DFT results

Within rVV10, ordered Nb2Te0.5S0.5 (#74) is found to have a formation energy from the elements of -0.5 eV/atom.
Within r2SCAN meta-GGA, ordered Hf0.75Ti0.25O2 (#215) is found to have a volume per atom of 11 Å³/atom.
Hg2SnGeP4 (#82) was studied in OFR2, where its calculated bandgap equals 0.0 eV.
Within PET-OMat-S (machine-learned potential), BaAg2SiSe2Te2 (#5) (remark: without LO-TO splitting) is found to have a highest phonon wavenumber at q = 0 (without LO–TO splitting) of 391 cm⁻¹.
Sr8RuRh3 (#221) was studied in MACE-MPA-0 (machine-learned potential), where its compression modulus equals 26 GPa.
Within DFT-LDA, MgLaCu2 (#166) is found to have a N(E) within ~0.2 eV of E_F of 0.672 states/eV per atom and an average Fermi velocity of 4.696 10⁵ m/s.
YPt2Pd (P4/mmm) was studied in DFT (PBEsol), where its Debye temperature Θ_D from the average sound velocity equals 300.7 K.
Within r²SCAN+SOC, Au4SrAs2 (#166) is found to have a volume per atom of 21 Å³/atom.
Within MACE-MPA-0 (machine-learned potential), Ba2Sr2P2O (#139) is found to have a lowest Γ-point phonon frequency excluding acoustic modes (imaginary reported as negative) of 55.21 cm⁻¹.
Within rVV10, TlIn3H4S4 (#1) is found to have an average distance between Tl and its 4 nearest neighbours of 2.719 Å.
Within DFT (PBEsol), cubic spinel Zn2GeO4 is found to have a formation energy from the elements of -1.6 eV/atom.
Li2Ba2ZrS5 (#12) (-0.5% biaxial strain in the (001) plane) was studied in WC, where its E_strain equals 0.403 meV per atom and its direction-averaged in-plane stress σ_ip (positive for tension) equals -0.556 GPa.
CO2 (C2) (-2% biaxial strain in the (001) plane) was studied in optB88-vdW, where its calculated smallest direct gap equals 7.637 eV.
Ti2W5 (#166) was studied in OFR2, where its N(E) within ~0.2 eV of E_F equals 0.824 states/eV per atom.
AlB4N3P2 (R3m) (-2% biaxial strain in the (0001) plane) was studied in r2SCAN meta-GGA, where its strain along the (0001) plane normal equals 0.508 %.
Ca2TeI2 (#166) was studied in AK13, where its electron effective mass m* equals 0.93 m₀.